DFT results

| Formula | Space group | Method | Calculated E_gap [eV] |
|---|---|---|---|
| In3PAsSb | Imm2 | PBEsol | 0.00 |